{"compound": "TaNbTiCN2", "space_group": "Pm", "system": "1 + 1 superlattice", "method": "r²SCAN", "Ta–neighbour distance averaged over the 3 closest atoms [Å]": 2.144, "Nb–neighbour distance averaged over the 3 closest atoms [Å]": 2.075}